Simulation summary

[r²SCAN] OsS2(100) (space group Pnnm, No. 58), film thickness 13.5 Å: mean distance to the nearest neighbour = 2.261 Å, distance between the film's outermost nuclei = 13.12 Å, shortest distance between two atoms = 2.139 Å
[r2SCAN+rVV10] GeBi2Se4 (space group R3m), sheet, 2 layers: mean distance to the nearest neighbour = 2.815 Å, height between the outermost atoms = 24.08 Å, mean spacing of the layers = 13.46 Å